First-principles data

Compound & Symmetry & Case & Functional & Remark & Result \\
\hline
polar Pca2₁ Hf$_{0.5}$Zr$_{0.5}$O$_2$ containing Gd on 6.25% of cation sites together with compensating O-site vacancies on 1.56% of O sites & - & (111) film at +3% biaxial strain, one quasi-random Hf15Zr15Gd2O63 cell, uniform polarization reversal with oxygen crossing the cation planes, through Pbcm & DFT (LDA) & not checked against measurements & transition-state energy for polarization switching, relative to the initial polar state 166.5 meV per formula unit; total energy change on polarization reversal with the dopant configuration frozen -6.4 meV per formula unit; P$_s$ along c (ΔP/2) 73.2 μC cm⁻² \\
H$_3$O⁺-assisted cleavage of the Si–N bond of Si(NHSiH$_3$)$_2$F-NHSiH$_3$ (a Si3N4 model cluster) by HF in water & - & 3 further explicit waters, etchant at 1 mol/L, its parts already together, associative path & ωB97M-V/SMD//B3LYP-D4 & this method missed its lab check & electronic energy of the sixth transition state relative to the separated reactants (Si-N breaks) -123.1 kJ/mol; product complex (PC) electronic energy relative to infinitely separated reactants -154.9 kJ/mol \\
monoclinic HfO$_2$($\bar{1}$11) hydroxylated to 2.3 bridged and 2.3 terminal OH groups/nm² & - & surface Hf atom (bonded to 6 O, and to O of the adsorbate; 1.6 Å below the adsorbate-free surface's top heavy atom; one of 2 alike) beside the adsorbed product of the step O-H* + Si(OEt)4 → O-Si(OEt)3* + EtOH, coverage 0.76 per nm² & HSE06 ΔSCF on r2SCAN+rVV10 geometries & its lab check passed, but had no case like this; the product may have lower forms; less sure for a transition metal in a compound & binding energy offset of the hafnium 4f7/2 photoemission peak from the substrate's own peak 0.20 eV \\
gas-phase protolysis Mo(CH2CHCH2)Cp(CO)2 + N2H4 → Mo(NH2NH)Cp(CO)2 + CH3CHCH2 & - & - & transition-state theory with Eckart tunneling on r2SCAN-D4//ωB97X-D3(BJ) & the same calculation in ωB97M-V missed its lab check on rates & base-10 logarithm of the limiting high-pressure rate constant k$_∞$ in cm³ molecule⁻¹ s⁻¹ at 100 °C -25.7; base-10 logarithm of the limiting high-pressure rate constant k$_∞$ in cm³ molecule⁻¹ s⁻¹ at 200 °C -23.4; base-10 logarithm of the limiting high-pressure rate constant k$_∞$ in cm³ molecule⁻¹ s⁻¹ at 300 °C -21.8; base-10 logarithm of the limiting high-pressure rate constant k$_∞$ in cm³ molecule⁻¹ s⁻¹ at 400 °C -20.6 \\
pyridine adsorbed on amorphous SiO2 with 4.1 Si-CH3 per nm² & - & coverage 0.69 per nm², intact & r2SCAN+rVV10 & not checked against measurements; one small patch, and a learned potential made the glass & adsorption energy (negative if bound) -0.62 eV \\
the reaction Mo(N(CH3)2)(NH3)* → Mo(NH3)* + N(CH3)2* on Mo/N-terminated β-Mo2N(001) & - & - & RPBE//rev-vdW-DF2 & - & activation energy (E$_a$) relative to the adsorbed reactant state 0.88 eV \\
gas-phase reaction La(iPr-fmd)3 + H2O → La(OH)(iPr-fmd)2 + HiPr-fmd & - & iPr-fmd: N,N'-diisopropylformamidinato & transition-state theory on r2SCAN-D4//PBE0-D3(BJ) & not checked against measurements; the saddle lies below the separated products; the reactants first form a complex; the barrier from the reactants' complex may be much higher; at the collision or kT/h limit & log10(k′/s⁻¹), with k′ the pseudo-first-order rate constant at 100 Pa co-reactant and 300 °C 6.9; log10(k′/s⁻¹), with k′ the pseudo-first-order rate constant at 100 Pa co-reactant and 400 °C 6.9 \\
low-density amorphous InGaZnO$_4$ (4.75 g/cm³) & - & O atom (bonded to 2 Ga and 1 Zn; 3.58 Å from the defect) at an O vacancy holding two H (charge 0; as two H on metals; the missing O was bonded to 2 In, 1 Ga and 1 Zn; nearest metals In at 2.0 Å, Ga at 2.3 Å, In at 2.5 Å, Zn at 2.5 Å and Zn at 3.4 Å) & DFT-r2SCAN & such values missed their lab check; a learned potential made the glass & C_Q(¹⁷O) 5.34 MHz; electric field gradient asymmetry parameter 0.75 \\
dissociation of adsorbed CH$_3$CH$_2$OH into adsorbed CH$_3$CHOH and H on Br-precovered Mo(110) (5.3 Br atoms per nm²) & - & 1.12 nm² cell & r2SCAN+rVV10//rev-vdW-DF2 & the same calculation in rev-vdW-DF2 missed its lab check on clean surfaces' barriers; the barrier may be too high, as the path starts above the reactants' lowest state; the layer rearranges into a higher form than its reference, and a lower one may exist; any barrier to entering the layer is left out & transition-state level on the energy profile, with the gas-phase reactant as zero 0.07 eV \\
LaHg3 & P63/mmc & r2SCAN structure & HSE06 + Boltzmann transport with a constant mean free path & not checked against measurements & three-axis average of the transverse orbital MR at a field-mean free path product of 100 T nm 2.8 %; three-axis average of the transverse orbital MR at a field-mean free path product of 1000 T nm 73 %; three-axis-averaged longitudinal orbital magnetoresistance at Bλ = 100 T·nm 1.5 %; three-axis-averaged longitudinal orbital magnetoresistance at Bλ = 1000 T·nm 26 % \\
gaseous RuO2F & - & name: fluorodioxoruthenium & r2SCAN-D4//ωB97X-D3(BJ) & not checked against measurements & EA_v 2.45 eV; adiabatic electron affinity E$_{ea}$ 2.76 eV; VDE (anion) 2.88 eV \\
bare W(110) slab & - & reaction [C2H5O]* + HfCl4 → Cl* + [C2H5O]HfCl3 at a full inhibitor layer of ethanol (bound by EtOH → C2H5O* + ½ H2; 6.7 per nm²), 1.48 nm² cell & rev-vdW-DF2//r2SCAN+rVV10 & not checked against measurements & adsorbed-product state energy with respect to the isolated reactants -0.96 eV \\